Compound  Symmetry  Functional  Electrons per atom (filled shells, Cl 3p)  Band centre from the valence band top (filled shells, Cl 3p) [eV]  Electrons per atom (filled shells, F 2p)  Band centre from the valence band top (filled shells, F 2p) [eV]
Tl2CuCl2F2  Cmce  r²SCAN+U+rVV10  5.4  -2.32  5.7  -3.66